Computed values

We ran transition-state theory on rev-vdW-DF2//r²SCAN+rVV10 on the reaction SiH3Cl(g) → SiH3* + Cl* (dissociative adsorption) at two neighbouring atoms of a step's edge (bare Si and bare Si) on Si(001)-(2×1) with SB steps lacking rebonded edge atoms and H passivation away from the reaction site (4.73 nm² simulation cell) (remark: r2SCAN+rVV10 missed its lab check on barriers; a spin crossing wasn't calculated) and found that its log rate (base 10, s⁻¹ per free site) with the gas at 1 Torr as the initial state, at 400 °C is 2.3, its log rate (base 10, s⁻¹ per free site) with the gas at 1 Torr as the initial state, at 600 °C is 2.3, its log rate (base 10, s⁻¹ per free site) with the gas at 1 Torr as the initial state, at 800 °C is 2.3, its log rate (base 10, s⁻¹ per free site) with the gas at 1 Torr as the initial state, at 1000 °C is 2.3, its log₁₀ of the first-order rate constant for reaction from the adsorbed state, in s⁻¹, at 400 °C is 10.6 and its log₁₀ of the first-order rate constant for reaction from the adsorbed state, in s⁻¹, at 600 °C is 10.8.